Crystal; Space group; Case; Theory; Result
Zr₃TiC₄(01-18) surface; R-3m; slab: large; r2SCAN meta-GGA; "r²SCAN adsorption energy of H -0.76 eV; r²SCAN adsorption energy of N -0.67 eV; difference in adsorption energies (H minus N) at the r²SCAN level -0.09 eV"
Ni₆CdSnN₂(100) surface; Fm-3m; slab: large; r2SCAN meta-GGA; r²SCAN adsorption energy of H -0.37 eV
Fe3GaSe2; P63/mmc; (0001) surface, slab: large; r2SCAN meta-GGA; "r²SCAN adsorption energy of H 0.80 eV; r²SCAN adsorption energy of CO -0.04 eV; r²SCAN adsorption energy difference ΔE_H − ΔE_CO 0.84 eV"
Hf₃NiAl₈; C2/m; slab: large; r2SCAN meta-GGA; "r²SCAN adsorption energy of H -0.72 eV; r²SCAN adsorption energy of N -2.01 eV; difference in adsorption energies (H minus N) at the r²SCAN level 1.28 eV"
CaMoB₄(110) surface; Pbam; slab: large; r2SCAN meta-GGA; "r²SCAN adsorption energy of H -1.70 eV; r²SCAN adsorption energy of N -1.29 eV; difference in adsorption energies (H minus N) at the r²SCAN level -0.41 eV"
Ni₄GeTe₇(0001) surface; P3m1; slab: large; r2SCAN meta-GGA; "r²SCAN adsorption energy of H 0.26 eV; r²SCAN adsorption energy of CO -0.06 eV; r²SCAN adsorption energy difference ΔE_H − ΔE_CO 0.32 eV"
Ti₈Ir₄PtAu₃Zn₂(010) surface; Cmmm; -; r2SCAN meta-GGA; "r²SCAN adsorption energy of H 0.11 eV; r²SCAN adsorption energy of OH -0.26 eV; r²SCAN adsorption energy difference ΔE_H − ΔE_OH 0.37 eV"
Ni₂Pd₂Pt(0001) surface; R-3m; slab: large; r2SCAN meta-GGA; "r²SCAN adsorption energy of H -0.20 eV; r²SCAN adsorption energy of OOH 3.84 eV; r²SCAN adsorption energy difference ΔE_H − ΔE_OOH -4.04 eV"
V₃B₄(112) surface; Immm; -; r2SCAN meta-GGA; "r²SCAN adsorption energy of H -0.72 eV; r²SCAN adsorption energy of OH -0.94 eV; r²SCAN adsorption energy difference ΔE_H − ΔE_OH 0.21 eV"
La₂Ni₂Sn₃Sb(001) surface; Pmma; slab: large; r2SCAN meta-GGA; "r²SCAN adsorption energy of H 0.17 eV; r²SCAN adsorption energy of CO -0.69 eV; r²SCAN adsorption energy difference ΔE_H − ΔE_CO 0.86 eV"
Ni5Zn2B2As; P4/mbm; (110) surface, slab: large; r2SCAN meta-GGA; "r²SCAN adsorption energy of H -0.21 eV; r²SCAN adsorption energy of CO -1.24 eV; r²SCAN adsorption energy difference ΔE_H − ΔE_CO 1.04 eV"
W2Ni3Si; P63/mmc; (0001) surface, slab: large; r2SCAN meta-GGA; "r²SCAN adsorption energy of H -0.72 eV; r²SCAN adsorption energy of N -1.09 eV; difference in adsorption energies (H minus N) at the r²SCAN level 0.37 eV"
Fe7Co; Im-3m; (110) surface; r2SCAN meta-GGA; "r²SCAN adsorption energy of H -0.78 eV; r²SCAN adsorption energy of N -1.25 eV; difference in adsorption energies (H minus N) at the r²SCAN level 0.47 eV"
Li₇Ta₁₁N₁₆(001) surface; P2/m; -; r2SCAN meta-GGA; r²SCAN adsorption energy of H -0.37 eV
Cu5Si; C2/m; (001) surface, slab: large; r2SCAN meta-GGA; r²SCAN adsorption energy of H 0.19 eV
YNi₆Si₆(001) surface; P-4b2; slab: large; r2SCAN meta-GGA; "r²SCAN adsorption energy of H -0.37 eV; r²SCAN adsorption energy of S -1.92 eV; difference in adsorption energies (H minus S) at the r²SCAN level 1.55 eV"